First-principles data

At the HSE06 at r2SCAN's lattice level, interstitial H in θ-Al2O3 (C2/m) (charge -1, Cs symmetry) shows an average distance between the defect H atom and 2 neighboring Al atoms of 1.619 Å.